cubic rubidium hexaiodopalladate(IV), (111) slab, d_slab = 19.1 Å | LAK | electron affinity: 5.37 eV